We ran SevenNet-l3i5 (machine-learned potential) on cubic NbRu₃B (No. 221) and found that its lowest optical phonon at the zone centre (negative if imaginary) is -64.32 cm⁻¹.